PdAuZn in Cm; PBEsol; compression modulus 167 GPa